First-principles data

Compound, Space group, System, Functional, Remark, Result
C15 TiCo2, #227, "Co-site Mn (Mn(Co)), 1 of 16 replaced", GGA-PBEsol, "doubtful: the average over energy may be far from the value at the Fermi level itself, and can even change the other way", "near-Fermi-level density of states (DOS, window half-width ≈ 0.4 eV) 1.381 states/eV per atom"
BaCoGa6, #123, "Ga-site Zn (Zn(Ga)) (next to 5 Ga), 16.7% Zn-doped", SOGGA, -, "near-Fermi-level density of states (DOS, window half-width ≈ 0.4 eV) 0.578 states/eV per atom"
GeSi4C, #44, "neutral C on the Si site (C(Si)) (next to 1 C), 30-atom supercell", GFN1-xTB (tight binding), -, "near-Fermi-level density of states (DOS, window half-width ≈ 0.4 eV) 0.073 states/eV per atom"
TiPt5P, #123, "P-site Te (Te(P)), 1 of 4 replaced", r2SCAN+SOC, -, "near-Fermi-level density of states (DOS, window half-width ≈ 0.4 eV) 0.633 states/eV per atom"
Zr2Ti4NbN7, #166, "N-site O (O(N)) (site 2 of 4), 4.76% O-doped", r²SCAN, -, "near-Fermi-level density of states (DOS, window half-width ≈ 0.4 eV) 0.390 states/eV per atom"
Li2NbOsO6, #148, "Os-site Ta (Ta(Os)), 1 of 4 replaced", vdW-DF-C09, not the ground state, "near-Fermi-level density of states (DOS, window half-width ≈ 0.4 eV) 0.327 states/eV per atom; spin polarisation near the Fermi level 16.00 %; total magnetization of the cell 5.288 Bohr magnetons; maximum local spin moment 1.044 Bohr magnetons"
CuAuIn4, I422, -, GAM, -, "near-Fermi-level density of states (DOS, window half-width ≈ 0.4 eV) 0.373 states/eV per atom"
Mg3Y3Ir2Au, P-62m, -, r2SCAN-L, -, "near-Fermi-level density of states (DOS, window half-width ≈ 0.4 eV) 0.624 states/eV per atom"
MgLaPt4Al2, #166, "Al-site Ga (Ga(Al)), 1 of 8 replaced", GGA-PBEsol, -, "near-Fermi-level density of states (DOS, window half-width ≈ 0.4 eV) 0.383 states/eV per atom"
Cu3SbS4, Pmn21, "P substituting for S (site 2 of 3), 1 in 16", HSE, -, "near-Fermi-level density of states (DOS, window half-width ≈ 0.4 eV) 0.178 states/eV per atom"
CaAg4Al6, P-6m2, "Cu substituting for Ag (9-fold site), 1 in 12", HSE, -, "near-Fermi-level density of states (DOS, window half-width ≈ 0.4 eV) 0.247 states/eV per atom"
WC-type TaN, -, -, vdW-DF, -, "near-Fermi-level density of states (DOS, window half-width ≈ 0.4 eV) 0.058 states/eV per atom"
PtPdSi, #6, "Pt-site Cu (Cu(Pt)) (site 1 of 3), 1 of 12 replaced", r²SCAN, -, "near-Fermi-level density of states (DOS, window half-width ≈ 0.4 eV) 0.179 states/eV per atom"
Nb2WSi3Ge3, #5, -, HSE, -, "near-Fermi-level density of states (DOS, window half-width ≈ 0.4 eV) 0.230 states/eV per atom; Hill-averaged shear modulus G_H 148.9 GPa; VRH Young's modulus 354.5 GPa; highest Gamma-point phonon wavenumber of the calculated cell 381.4 cm-1; ΔE_mix vs. C222 Nb2WSi6 and C222 Nb2WGe6 24.74 meV atom⁻¹; Poisson's ratio from the Hill-averaged bulk and shear moduli 0.190"
Mo3Rh, Pm-3n, -, r²SCAN, -, "near-Fermi-level density of states (DOS, window half-width ≈ 0.4 eV) 1.134 states/eV per atom"
Ti5Cr3N8, P4mm, -, DFT-LDA, -, "near-Fermi-level density of states (DOS, window half-width ≈ 0.4 eV) 0.579 states/eV per atom; spin polarisation near the Fermi level 21.04 %; maximum local spin moment 1.926 Bohr magnetons"